Q: What does r²SCAN give for the (101) face of orthorhombic manganese phosphide (No. 62) (outermost layer P, subsurface P and 2 Mn)?
A: The tensile surface stress averaged over directions is 0.5 N/m.